Computed values

[DFT-r2SCAN] diffusion of the Si vacancy along the coincidence interface of Si-terminated CoSi2(111) with Si-terminated 3C-SiC(111), 9:13 coincidence cell, rotation angle 13.9°, SiC strained by 1.5% and 1.5% (remark: this method missed its lab check; an idealized interface): migration barrier in the easiest direction minus the bulk's, plus the segregation energy = -1.06 eV